DFT results

NaTiOF₃ (P2₁/c, #14) by r2SCANh, of the electrons alone, at long wavelengths => birefringence 0.304, refraction index 1.663